Calculated properties

When Ru in place of one Si atom 4.5 Å below the Si-terminated hexagonal MoSi2(10-11) surface is calculated with rev-vdW-DF2 (remark: this method missed its lab check on pure metals), the E_f(Ru_Si) with respect to solid Ru and Si is 2.10 eV.

When the gas-phase reaction Si(CH3)3(N(C(CH3)(NCH(CH3)2))(CH(CH3)2)) → Si(CH3)3(NHCH(CH3)2) + CH3CH(CH3)NCCH2 is calculated with r2SCAN+rVV10//PBE0-D3(BJ) (remark: not checked against measurements), the enthalpy of reaction at 298 K is 117.2 kJ mol⁻¹.